Computed values

r²SCAN run on BiLaO2Se [#63] finished: crystal density = 7.82 g/cm³, energy relative to competing phases = -13 meV atom⁻¹, cohesion energy = 5.13 eV per atom
r²SCAN run on silver chloride (AgCl) [#194] finished: crystal density = 4.70 g/cm³, energy relative to competing phases = 38 meV atom⁻¹, cohesion energy = 2.69 eV per atom [measured: AgCl (Fm-3m): cohesive energy 533.3 kJ/mol (298 K); AgCl (cerargyrite, Fm-3m): density 5.6 g/cm³]
r²SCAN run on Sc2SbS [Pnma] finished: crystal density = 4.58 g/cm³, energy relative to competing phases = -9 meV atom⁻¹, cohesion energy = 5.02 eV per atom, DOS at EF = 0.36 per eV per atom
r²SCAN run on Ce3La2CaBa2O12 [#38] finished: crystal density = 6.10 g/cm³, energy relative to competing phases = 45 meV atom⁻¹, cohesion energy = 6.47 eV per atom
r²SCAN run on Cu5NaCs2Se6 [#115] finished: crystal density = 5.30 g/cm³, energy relative to competing phases = 40 meV atom⁻¹, cohesion energy = 3.26 eV per atom, DOS at EF = 0.56 per eV per atom
r²SCAN run on HfPr3Sb5 [#193] finished: crystal density = 7.95 g/cm³, energy relative to competing phases = 30 meV atom⁻¹, DOS at EF = 0.34 per eV per atom
r²SCAN run on AlNbO3 [Pca21] finished: crystal density = 5.08 g/cm³, cohesion energy = 6.61 eV per atom
r²SCAN run on Sc4CaB4ON2 [#156] finished: crystal density = 3.83 g/cm³, energy relative to competing phases = 63 meV atom⁻¹, cohesion energy = 6.27 eV per atom, DOS at EF = 0.13 per eV per atom
r2SCAN+D4 run on zirconium ditelluride (ZrTe2) [#166] finished: crystal density = 5.87 g/cm³, energy relative to competing phases = 12 meV atom⁻¹, DOS at EF = 0.18 per eV per atom [measured: ZrTe2 (P-3m1): density 6.38 g/cm³]
r²SCAN run on CdCo4Sc [#216] finished: crystal density = 7.97 g/cm³, energy relative to competing phases = 33 meV atom⁻¹, cohesion energy = 4.11 eV per atom, DOS at EF = 1.01 per eV per atom
vdW-DF3-opt2 run on Nb4C2NCl2 [P-3m1] finished: crystal density = 6.44 g/cm³, energy relative to competing phases = 56 meV atom⁻¹, DOS at EF = 0.37 per eV per atom
r2SCAN+rVV10 run on RbZnP [Cmce] finished: crystal density = 3.70 g/cm³, cohesion energy = 2.55 eV per atom
PBEsol run on Be13Pd2Li3 [#187] finished: crystal density = 3.42 g/cm³, energy relative to competing phases = 75 meV atom⁻¹, DOS at EF = 0.33 per eV per atom
r²SCAN run on Bi2Be2Na [#139] finished: crystal density = 6.52 g/cm³, energy relative to competing phases = 202 meV atom⁻¹, cohesion energy = 2.60 eV per atom, DOS at EF = 0.15 per eV per atom
r2SCAN+D4 run on Au4PtH [#166] finished: crystal density = 18.13 g/cm³, DOS at EF = 0.27 per eV per atom
optB86b-vdW run on WNbO4 [#109] finished: crystal density = 8.19 g/cm³, energy relative to competing phases = 51 meV atom⁻¹, DOS at EF = 0.29 per eV per atom
r²SCAN run on Ta2YbO6 [#62] finished: crystal density = 9.46 g/cm³, energy relative to competing phases = -41 meV atom⁻¹, cohesion energy = 7.17 eV per atom
r²SCAN run on MoTi4Zr [#164] finished: crystal density = 5.85 g/cm³, energy relative to competing phases = 108 meV atom⁻¹, cohesion energy = 4.93 eV per atom, DOS at EF = 1.21 per eV per atom
r²SCAN run on NbTiAuCaO6 [#146] finished: crystal density = 6.57 g/cm³, energy relative to competing phases = 224 meV atom⁻¹, cohesion energy = 5.94 eV per atom
r²SCAN run on TcZr8 [#148] finished: crystal density = 6.90 g/cm³, energy relative to competing phases = 16 meV atom⁻¹, cohesion energy = 5.85 eV per atom, DOS at EF = 1.18 per eV per atom
r2SCAN+U run on V2TiO6 [#84] finished: crystal density = 4.48 g/cm³, energy relative to competing phases = 14 meV atom⁻¹
r²SCAN run on InFeCu2Se4 [#115] finished: crystal density = 5.59 g/cm³, energy relative to competing phases = 23 meV atom⁻¹, cohesion energy = 3.57 eV per atom
r2SCAN+rVV10 run on Pb4CaSe5 [#87] finished: crystal density = 7.38 g/cm³, energy relative to competing phases = 9 meV atom⁻¹, cohesion energy = 3.81 eV per atom
r²SCAN run on GaCrVSc [#216] finished: crystal density = 5.47 g/cm³, energy relative to competing phases = 168 meV atom⁻¹, cohesion energy = 3.95 eV per atom, DOS at EF = 1.18 per eV per atom